Q: What does r²SCAN with HSE06 band edges give for Ga replacing Ta (Ga_{Ta}) in orthorhombic tritantalum pentanitride (Wyckoff position 8f, coordinated by 6 N at 2.09 Å on average, μ_Ga − μ_Ga(element) = -0.28 eV and μ_Ta − μ_Ta(element) = -1.68 eV) (remark: not checked against measurements)?
A: The formation energy (charge +1, Fermi level at VBM) is 2.98 eV and the formation energy (charge -2, Fermi level at VBM) is 5.90 eV.

Task: estimate the r²SCAN with HSE06 band edges result for an Al interstitial (Al_{i}) in rutile magnesium difluoride (optimal growth conditions for doping, Al at 0 eV on a chemical-potential scale where the pure element is 0) (remark: a lower state may be missing; not checked against measurements).
Answer: formation energy (charge +1, Fermi level at VBM) -1.42 eV

Q: What does r²SCAN with HSE06 band edges + a polaron self-interaction correction give for a Ni interstitial (Ni_{i}) in tetragonal perovskite barium metatitanate (optimal growth conditions for doping, Ni at 0 eV on a chemical-potential scale where the pure element is 0) (remark: the perfect host is probably unstable at 0 K; a lower state may be missing; not checked against measurements)?
A: The formation energy (charge +1, Fermi level at VBM) is 0.39 eV.

Q: What does r²SCAN with HSE06 band edges give for a Ti interstitial (Ti_{i}) in cubic boron monophosphide (optimal growth conditions for doping, Ti at -2.24 eV on a chemical-potential scale where the pure element is 0) (remark: a lower state may be missing; an unsure finite-size correction; not checked against measurements)?
A: The formation energy (charge +3, Fermi level at VBM) is 5.52 eV.

Q: What does r²SCAN with HSE06 band edges give for Te replacing C (Te_{C}) in 4H-carborundum (Wyckoff site 2a, coordination number 4 with Si ligands, mean distance 1.89 Å, optimal growth conditions for this dopant, elemental-referenced chemical potentials -0.21 eV (Te) and -0.59 eV (C)) (remark: a lower state may be missing; not converged with the cell's size; not checked against measurements)?
A: The formation energy (charge +2, Fermi level at VBM) is 3.35 eV and the ΔH_f (E_F = E_VBM + E_g/2) is 6.49 eV.

Q: What does r²SCAN with HSE06 band edges give for a Si interstitial (Si_{i}) in B3 aluminium arsenide (optimal growth conditions for doping, Si at 0 eV on a chemical-potential scale where the pure element is 0) (remark: a lower state may be missing; not checked against measurements)?
A: The formation energy (charge +2, Fermi level at VBM) is 1.83 eV, the formation energy (charge +1, Fermi level at VBM) is 3.08 eV, the formation energy (charge 0, Fermi level at VBM) is 4.42 eV, the formation energy (charge -1, Fermi level at VBM) is 6.40 eV, the formation energy (charge -2, Fermi level at VBM) is 8.50 eV and the ΔH_f (E_F = E_VBM + E_g/2) is 3.92 eV.

Task: estimate the DFT-HSE06 result for W replacing Y (W_{Y}) in bixbyite yttrium sesquioxide (at the 8a Wyckoff position, CN = 6 (O), d_avg = 2.28 Å, Δμ_i = 0 for all exchanged species, referenced to the pure elements) (remark: a hybrid suits this metal reservoir poorly; not checked against measurements).
Answer: formation energy (charge -1, Fermi level at VBM) 12.46 eV

Task: estimate the DFT-HSE06 result for Ru on Al's site in wurtzite AlN (P63mc) (with the pure elements as reservoirs) (remark: a hybrid suits this metal reservoir poorly; not checked against measurements).
Answer: formation energy (charge -2, Fermi level at VBM) 14.12 eV and formation energy (charge -3, Fermi level at VBM) 19.68 eV

Task: estimate the r²SCAN with HSE06 band edges result for a Ti interstitial (Ti_{i}) in cubic boron nitride (optimal growth conditions for doping, Ti at -1.97 eV on a chemical-potential scale where the pure element is 0) (remark: a lower state may be missing; not checked against measurements).
Answer: formation energy (charge +1, Fermi level at VBM) 14.66 eV and formation energy (charge -2, Fermi level at VBM) 29.18 eV

Task: estimate the r²SCAN with HSE06 band edges result for a Ta substitutional (Ta_{Si}) in diamond cubic elemental silicon (at the chemical-potential limit giving the lowest formation energy, Δμ(Ta) = -1.38 eV, Δμ(Si) = 0 eV (elemental references)) (remark: not checked against measurements).
Answer: formation energy (charge +1, Fermi level at VBM) 4.50 eV, formation energy (charge 0, Fermi level at VBM) 4.86 eV, formation energy (charge -1, Fermi level at VBM) 5.70 eV and ΔH_f (E_F = E_VBM + E_g/2) 4.86 eV

Q: What does r²SCAN with HSE06 band edges give for a W interstitial (W_{i}) in GeSi3 (P-4m2) (ordered phase of the alloy, optimal growth conditions for incorporation, W chemical potential -0.93 eV relative to its elemental reference) (remark: a lower state may be missing; not checked against measurements)?
A: The formation energy (charge 0, Fermi level at VBM) is 4.46 eV and the ΔH_f (E_F = E_VBM + E_g/2) is 4.46 eV.

Q: What does r²SCAN with HSE06 band edges give for a Fe interstitial (Fe_{i}) in hafnium zirconate (P-1) (ordered phase of the alloy, optimal growth conditions for incorporation, Fe chemical potential 0 eV relative to its elemental reference) (remark: a lower state may be missing; not checked against measurements)?
A: The formation energy (charge +3, Fermi level at VBM) is -5.66 eV, the formation energy (charge +2, Fermi level at VBM) is -3.55 eV, the formation energy (charge +1, Fermi level at VBM) is -0.36 eV, the formation energy (charge 0, Fermi level at VBM) is 3.83 eV, the formation energy (charge -1, Fermi level at VBM) is 8.36 eV and the formation energy (charge -2, Fermi level at VBM) is 13.54 eV.

Task: estimate the r²SCAN+rVV10 with HSE06 band edges result for Si replacing P (Si_{P}) in In4AsP3 (P-43m) (atomically ordered alloy, growth limit most favourable to defect formation, silicon and phosphorus chemical potentials of 0 and -0.7 eV, respectively, measured from the elements) (remark: not converged with the cell's size; not checked against measurements).
Answer: formation energy (charge 0, Fermi level at VBM) 1.47 eV

Q: What does r²SCAN with HSE06 band edges give for C replacing N (C_{N}) in YAl3N4 (Cm) (ordered alloy, lattice site 2a, coordination shell Al ×2, Y ×2 at avg. 1.99 Å, best-case growth for forming this defect, Δμ(C) = 0 eV, Δμ(N) = -2.67 eV w.r.t. the pure elements) (remark: the host itself is unstable; the chemical potentials are unsure; not checked against measurements)?
A: The formation energy (charge +2, Fermi level at VBM) is -1.42 eV, the formation energy (charge 0, Fermi level at VBM) is 1.97 eV and the formation energy (charge -1, Fermi level at VBM) is 4.22 eV.

Q: What does r²SCAN with HSE06 band edges give for H replacing O (H_{O}) in lead zirconate titanate 50/50 (R3m) (9b lattice site, coordination shell of 1 Ti and 1 Zr, mean distance 2.05 Å, best-case growth for forming this defect, hydrogen chemical potential at -0.71 eV and oxygen at -2.49 eV with respect to their elemental values) (remark: not checked against measurements)?
A: The formation energy (charge +1, Fermi level at VBM) is -0.18 eV, the formation energy (charge -1, Fermi level at VBM) is 6.71 eV and the ΔH_f (E_F = E_VBM + E_g/2) is 1.76 eV.

Task: estimate the r²SCAN with HSE06 band edges result for interstitial Zn in cubic SrTiO3 (Pm-3m) (in the growth that favours it most, with chemical potentials relative to the elements of 0 eV for Zn) (remark: a lower state may be missing; not checked against measurements).
Answer: formation energy (charge +2, Fermi level at VBM) -1.41 eV and ΔH_f (E_F = E_VBM + E_g/2) 1.92 eV

Task: estimate the r²SCAN+rVV10 with HSE06 band edges + a hydrogenic model with r²SCAN's band mass result for Cd replacing In (Cd_{In}) in zinc-blende indium monoarsenide (F-43m) (at the chemical-potential limit giving the lowest formation energy, Δμ(Cd) = -0.19 eV, Δμ(In) = -0.62 eV (elemental references)) (remark: not checked against measurements).
Answer: formation energy (charge 0, Fermi level at VBM) 0.73 eV

Task: estimate the r²SCAN with HSE06 band edges result for Ga on Cd's site in zinc-blende CdS (F-43m) (in the growth that favours it most, with chemical potentials relative to the elements of 0 eV for Ga and -0.06 eV for Cd) (remark: not checked against measurements).
Answer: formation energy (charge +1, Fermi level at VBM) -1.58 eV and ΔH_f (E_F = E_VBM + E_g/2) -0.52 eV

Task: estimate the r²SCAN+rVV10 with HSE06 band edges result for interstitial Na in 1T-HfS2 (P-3m1) (in the growth that favours it most, with chemical potentials relative to the elements of -1.61 eV for Na) (remark: a lower state may be missing; not checked against measurements).
Answer: formation energy (charge +1, Fermi level at VBM) -1.33 eV and ΔH_f (E_F = E_VBM + E_g/2) -0.40 eV

Q: What does r²SCAN with HSE06 band edges give for Li replacing Hf (Li_{Hf}) in m-hafnium(IV) oxide (at the chemical-potential limit giving the lowest formation energy, Δμ(Li) = -2.77 eV, Δμ(Hf) = -9.21 eV (elemental references)) (remark: not checked against measurements)?
A: The formation energy (charge -1, Fermi level at VBM) is 6.12 eV, the formation energy (charge -3, Fermi level at VBM) is 9.11 eV and the ΔH_f (E_F = E_VBM + E_g/2) is 0.58 eV.

Task: estimate the r²SCAN with HSE06 band edges result for C replacing O (C_{O}) in hafnium(IV) silicate (I41/amd) (at the chemical-potential limit giving the lowest formation energy, Δμ(C) = 0 eV, Δμ(O) = -4.36 eV (elemental references)) (remark: an unsure finite-size correction; not checked against measurements).
Answer: formation energy (charge +6, Fermi level at VBM) -8.20 eV and formation energy (charge +4, Fermi level at VBM) -5.92 eV

Task: estimate the r²SCAN with HSE06 band edges result for Pd replacing Ga (Pd_{Ga}) in zinc-blende gallium monoarsenide (F-43m) (at the chemical-potential limit giving the lowest formation energy, Δμ(Pd) = -0.62 eV, Δμ(Ga) = -0.7 eV (elemental references)) (remark: a lower state may be missing; not checked against measurements).
Answer: formation energy (charge 0, Fermi level at VBM) 1.69 eV, formation energy (charge -1, Fermi level at VBM) 2.40 eV and ΔH_f (E_F = E_VBM + E_g/2) 1.69 eV

Q: What does DFT-HSE06 give for a Pd interstitial (Pd_{i}) in B-ditantalum pentoxide (C2/c) (each chemical potential set to the energy per atom of the pure element) (remark: a lower state may be missing; a hybrid suits this metal reservoir poorly; not checked against measurements)?
A: The formation energy (charge 0, Fermi level at VBM) is 2.63 eV.

Task: estimate the r²SCAN+rVV10 with HSE06 band edges result for Ge replacing P (Ge_{P}) in zinc-blende indium monophosphide (F-43m) (at the chemical-potential limit giving the lowest formation energy, Δμ(Ge) = 0 eV, Δμ(P) = -0.71 eV (elemental references)) (remark: not checked against measurements).
Answer: formation energy (charge 0, Fermi level at VBM) 1.29 eV, formation energy (charge -1, Fermi level at VBM) 1.53 eV and ΔH_f (E_F = E_VBM + E_g/2) 0.82 eV